PBE gives In2GaAlN4 (space group Pm) a mean nearest-neighbour distance of N of 1.950 Å.